DFT results

HSE06 run on zinc-blende GaP (F-43m), Mg on Ga's site next to a vacancy of P, charge +1, spin 1/2, about C3v symmetry, nucleus: P with 4 Ga at 2.36 Å, 5.77 Å from the atom with the most spin, mean of 6 alike (remark: this charge is never the stable one; the isotropic part lacks core polarization) finished: smallest-magnitude principal value of the ³¹P hyperfine tensor = 11.9 MHz, ³¹P hyperfine parameter A_yy (principal value of intermediate magnitude) = 12.4 MHz, ³¹P A-tensor principal component of greatest magnitude = 15.8 MHz